Computed values

At the r2SCAN+rVV10 level, the H-capped Ge(100)-(2×1) dimer surface, one H per dimer atom, after Br substitution of 1.6 H per square nanometre (1.28 nm² surface cell) shows a mean Bader charge of added Br bonded to 1 Ge of -0.48 e and a ⟨d(Br–Ge)⟩ for added Br bonded to 1 Ge of 2.345 angstrom.
According to r2SCAN+rVV10, initially bare rutile SnO2(110), after replacing 7.0 O per nm² by 2 F each (1.29 nm² cell) (remark: a rebuilt layer, which a real surface needn't reach; sensitive to the slab's thickness) has a mean Bader charge of added F bonded to 1 Sn of -0.69 e and a ⟨d(F–Sn)⟩ for added F bonded to 1 Sn of 1.890 angstrom.
At the r2SCAN+rVV10 level, initially clean rutile GeO2(110) with 1.9 O atoms per nm² each replaced by 2 Br atoms (1.07 nm² surface cell) (remark: sensitive to the slab's thickness) shows a mean Bader charge of added Br bonded to 1 Ge of -0.45 e and a ⟨d(Br–Ge)⟩ for added Br bonded to 1 Ge of 2.331 angstrom.
According to r2SCAN+rVV10, rhodium (100) surface, bare before adsorption, with 0.9 × 10¹⁴ H atoms/cm² adsorbed (1.15 nm² surface cell) (remark: its electronic state is in doubt) has a mean Bader charge of added H bonded to 2 Rh of -0.18 e and a ⟨d(H–Rh)⟩ for added H bonded to 2 Rh of 1.752 angstrom.
At the r2SCAN+rVV10 level, initially bare tetragonal SrTiO3(001), TiO2-ended, after replacing 5.0 O per nm² by S (1.21 nm² surface cell) (remark: a rebuilt layer, which a real surface needn't reach) shows a mean net Bader charge of added S with 1 Sr and 2 Ti neighbors of -1.11 e, an average S–Sr bond distance of added S atoms bonded to 1 Sr and 2 Ti of 2.958 angstrom and a mean S–Ti interatomic distance for added S bonded to 1 Sr and 2 Ti of 2.410 angstrom.
At the r2SCAN+rVV10 level, hydroxylated bixbyite Y2O3(111), with 3.1 bridging OH per nm², after adsorbing 3.1 HCl per nm² (1.94 nm² cell) (remark: a rebuilt layer, which a real surface needn't reach) shows a mean Bader charge of added H bonded to 1 O of 0.57 e and a ⟨d(H–O)⟩ for added H bonded to 1 O of 0.965 angstrom.
According to r2SCAN+rVV10, the (0001) surface of GaN with an F : top-Ga ratio of 3 : 4, loaded with 1.9 HF/nm² (1.05 nm² surface cell) (remark: a rebuilt layer, which a real surface needn't reach; the polar slab has an unscreened field) has a mean Bader charge of added H bonded to 1 N of 0.45 e and a ⟨d(H–N)⟩ for added H bonded to 1 N of 1.019 angstrom.
At the r2SCAN+rVV10 level, β-Si3N4(10-10) (4.5 NH2/nm², 4.5 NH/nm²) after Cl substitution of 4.5 NH2/nm² (1.32 nm² surface cell) shows a mean Bader charge of added Cl bonded to 1 Si of -0.79 e and a ⟨d(Cl–Si)⟩ for added Cl bonded to 1 Si of 2.056 angstrom.
At the r2SCAN+rVV10 level, hydroxylated α-Al2O3(1-102), with 4.1 terminal OH and 4.1 bridging OH per nm², after adsorbing 0.8 HF per nm² (1.22 nm² cell) (remark: the starting surface has a lower form) shows a mean Bader charge of added H bonded to 1 O of 0.66 e and a ⟨d(H–O)⟩ for added H bonded to 1 O of 1.008 angstrom.
At the r2SCAN+rVV10 level, O-precovered Ru(0001) (θ_O = 0.25 ML, hcp hollows, 2×2) with Cl adsorbed at 15.9 atoms/nm² (1.01 nm² surface cell) (remark: a rebuilt layer, which a real surface needn't reach) shows a mean Bader charge of added Cl bonded to 1 Ru of -0.38 e and a ⟨d(Cl–Ru)⟩ for added Cl bonded to 1 Ru of 2.250 angstrom.
At the r2SCAN+rVV10 level, palladium (111) surface, bare before adsorption, with 5.1 × 10¹⁴ Br atoms/cm² adsorbed (0.79 nm² surface cell) (remark: its electronic state is in doubt; r2SCAN+rVV10's magnetism here may be an artefact) shows a ⟨Q_Bader⟩ for added Br bound to 3 Pd at an fcc site of -0.28 e and an average d(Br–Pd) (added Br at fcc site, bound to 3 Pd) of 2.569 angstrom.
At the r2SCAN+rVV10 level, α-quartz SiO2(10-10) with 7.6 vicinal silanols per nm², after adsorbing 3.1 HCl per nm² (1.31 nm² surface cell) shows a mean Bader charge of added H bonded to 1 Cl of 0.43 e and a ⟨d(H–Cl)⟩ for added H bonded to 1 Cl of 1.336 angstrom.
At the r2SCAN+rVV10 level, ZrN(100) slab, initially bare, with F surface coverage of 28.6 atoms per square nanometre (0.84 nm² surface cell) (remark: a rebuilt layer, which a real surface needn't reach; its electronic state is in doubt; the slab may be too thin) shows a mean Bader charge of added F bonded to 2 Zr of -0.75 e and a ⟨d(F–Zr)⟩ for added F bonded to 2 Zr of 2.123 angstrom.
According to r2SCAN+rVV10, iridium (100) surface, bare before adsorption, with 10.2 × 10¹⁴ I atoms/cm² adsorbed (1.18 nm² surface cell) (remark: a rebuilt layer, which a real surface needn't reach) has a mean Bader charge of added I bonded to 1 Ir of -0.19 e and a ⟨d(I–Ir)⟩ for added I bonded to 1 Ir of 2.645 angstrom.
According to r2SCAN+rVV10, initially bare W(100), after adsorbing 15.0 F per nm² (0.80 nm² cell) (remark: r2SCAN+rVV10's magnetism here may be an artefact) has a mean Bader charge of added F bonded to 2 W of -0.68 e and a ⟨d(F–W)⟩ for added F bonded to 2 W of 2.093 angstrom.
At the r2SCAN+rVV10 level, initially bare Ag(111), after adsorbing 10.4 Br per nm² (0.86 nm² cell) (remark: a rebuilt layer, which a real surface needn't reach) shows an average Bader partial charge on added Br with 4-fold Ag coordination and at least one bonded Ag more than 0.6 Å above it of -0.42 e and a mean bonded Br–Ag interatomic distance for introduced bromine (coordinated by 4 Ag, at least one exceeding its height by more than 0.6 Å) of 2.791 angstrom.
According to r2SCAN+rVV10, rearranged bare monoclinic ZrO2(001) after adsorption of 0.9 HCl/nm² (1.07 nm² surface cell) has a mean Bader charge of added Cl bonded to 2 Zr of -0.73 e and a ⟨d(Cl–Zr)⟩ for added Cl bonded to 2 Zr of 2.668 angstrom.
According to r2SCAN+rVV10, I-covered Si(111) at 10.4 I atoms/nm², starting from the clean (2×2) reconstruction with adatoms and rest atoms (1.53 nm² surface cell) (remark: a rebuilt layer, which a real surface needn't reach) has a mean Bader charge of added I bonded to 1 Si of -0.49 e and a ⟨d(I–Si)⟩ for added I bonded to 1 Si of 2.477 angstrom.